Simulation summary

At the r2SCAN level, the (010) surface of BiZn₂VO₆ (bismuth zinc vanadium oxide) in P1̄ (outermost layer ZnO, subsurface O, from the bulk band edges) shows an electron affinity of 3.69 eV.
According to HSE06, the BiSiTe₃(101̄7) surface in R3̄ (outermost layer Te, subsurface Te (out of SiTe), Si (out of SiTe), BiTe and Te, from the bulk band edges) has an electron affinity of 3.95 eV.